- ordered Ga₀.₅Sc₀.₅N [P3m1], same cell size and shape as GaAlN₂: GW (G0W0@PBE) theoretical minimum direct energy gap 4.428 eV
- CO2 [C2/c]: GLLB-SC average electron effective mass 1.14 m_e